Calculated properties

At the r²SCAN+rVV10//rev-vdW-DF2 level, SiBr4 adsorbed on the Si-terminated (112) surface of tetragonal WSi2 (remark: the same calculation in rev-vdW-DF2 missed its lab check) shows an adsorption energy E_ads (negative = bound) of -0.54 eV and a ΔEf (vs. HBr(g), SiH4(g), H2(g)) of -3.68 eV. At the CCSD(T)//ωB97X-D3(BJ) level, the gas-phase ion-pair formation e⁻ + SiCl2(OH) → SiCl(OH)⁺ + Cl⁻ + e⁻ (remark: not checked against measurements) shows a reaction threshold energy from thermochemistry at 0 K of 8.57 eV. According to PBEsol on rescaled r²SCAN geometries, a free-standing 0.62 nm thick (111) film of NiSi2 [Fm-3m] (6 atomic layers, both faces Si-terminated and cut 0.78 Å above the next Ni layer, with 8 H atoms/nm² adsorbed in an ordered layer on the top face, 300 K, current along [1-21]) (remark: not checked against measurements) has a ballistic conductance per unit width at E − EF = -0.2 eV of 6.35 G₀/nm, a ballistic conductance per unit width at E − EF = -0.1 eV of 6.13 G₀/nm, a ballistic conductance per unit width at E − EF = +0.1 eV of 3.66 G₀/nm and a ballistic conductance per unit width at E − EF = +0.2 eV of 3.22 G₀/nm. At the a collision-limit estimate on ωB97M-V//PBE0-D3(BJ) level, the gas-phase reaction CuCl(NCMe) → CuCl + MeCN (NCMe: acetonitrile) (remark: not checked against measurements; unsure, as CCSD(T) disagrees) shows a log₁₀ of the upper-bound high-pressure-limit rate coefficient in s⁻¹ at 200 °C of 0.0, a log₁₀ of the upper-bound high-pressure-limit rate coefficient in s⁻¹ at 300 °C of 3.0 and a log₁₀ of the upper-bound high-pressure-limit rate coefficient in s⁻¹ at 400 °C of 5.2. According to ωB97M-V//ωB97X-D3(BJ), the fragmentation pathway [HfHCl2]⁺ → HfHCl + [Cl]⁺ (gas phase) (remark: not checked against measurements; spin-contaminated) has a 0 K dissociation energy of 10.72 eV. At the PBE0-D3(BJ)/SMD//B3LYP-D4 level, the attack of HF2⁻ on Si(OH)3-CH2SiH3 (a cluster representing SiC or SiCO) with Si–C cleavage in water (4 additional explicit water molecules, 1 M etchant, associative mechanism) (remark: this method missed its lab check; the change with temperature is unreliable) shows a log10 of the per-bond transition state theory rate in s⁻¹ at 80 °C in 1 M etchant of -8.7. According to LAK + Boltzmann transport with a constant relaxation time, RbAu4In6 [P-6m2] (r2SCAN structure) (remark: the same calculation in r2SCAN missed its lab check on Hall coefficients for a constant mean free path) has a weak-field ordinary Hall coefficient at 295 K with the magnetic field along the a axis of 2.54 ×10⁻¹⁰ m³/C, a RH (ordinary, B → 0, B ∥ c, T = 295 K, negative if electron-like) of 5.34 ×10⁻¹⁰ m³/C and a direction-averaged ordinary low-field Hall coefficient RH at 295 K (negative for electrons) of 3.47 ×10⁻¹⁰ m³/C. At the r²SCAN-D4/SMD//B3LYP-D4 level, the hydrolytic cleavage of the Ge-Ge bond of Ge(GeH3)2(OH)-GeH3 in liquid water (cluster model for Ge) (neat H₂O, direct path not via an adduct, 3 added explicit H₂O) (remark: this method missed its lab check; rough, as its top isn't a saddle; ωB97M-V's barriers for Ge and SiGe are far above those from measured etch rates) shows a Gibbs free energy of activation ΔG‡ at 25 °C for the greatest climb from the reactants or any previously reached minimum of 141.9 kJ/mol and a log10(k_Eyring/s⁻¹) per bond at 25 °C in pure water of -12.1. At the PBE0-D3(BJ)//ωB97X-D3(BJ) level, the gas-phase ion-pair dissociation e⁻ + RuO2Br2 → RuO2Br⁺ + Br⁻ + e⁻ (remark: not checked against measurements; a ground state's spin is unsure) shows a reaction threshold energy from thermochemistry at 0 K of 8.89 eV. At the transition-state theory on ωB97M-V//r²SCAN+rVV10 level, (1,3-cyclohexadiene)(p-cymene)ruthenium adsorbed on a full inhibitor layer of acetic acid (bound by AcOH + OH* → C2H3O2* + H2O; 3.4 per nm²), less one molecule per cell, on a-SiO2 with an OH site density of 4.1 sites/nm² (surface cell area 1.45 nm²) (remark: not checked against measurements; one patch of a glass that a learned potential made; the slab has a lower form; with estimated vibrations) shows an Ea(molecular desorption, 250 °C) in the Arrhenius rate law of 0.92 eV, a base-10 logarithm of the rate constant for desorption of the intact molecule in s⁻¹ at 150 °C of 8.0, a base-10 logarithm of the rate constant for desorption of the intact molecule in s⁻¹ at 250 °C of 10.1 and a base-10 logarithm of the rate constant for desorption of the intact molecule in s⁻¹ at 350 °C of 11.5. At the r²SCAN-D4//PBE0-D3(BJ) level, the gas-phase reaction SnMe3(NEt2) → SnMe3(NHEt) + C2H4 (remark: not checked against measurements) shows a ΔH‡_298K for a single step of 238.6 kJ/mol. According to r²SCAN+rVV10, a shorted capacitor of wurtzite AlN (0001) between Pd(111) electrodes (8 cation planes thick, fcc Pd strained to fit the film, abrupt single-domain model) (remark: the same calculation in HSE06 missed its lab check) has a Φn (P pointing away from the interface) of 3.61 eV, an electron Schottky barrier height with polarization pointing toward the interface of 3.23 eV, a hole barrier Φh at the interface with negative bound polarization charge of 1.31 eV and a φBp at the interface where P points from the film into the electrode of 1.68 eV.